hybrid DFT (HSE06) predicts that rhombohedral Ni2P2S3Se3 in R3 has a computed smallest direct gap of 2.614 eV and a maximum site-projected spin moment of 1.469 Bohr magnetons.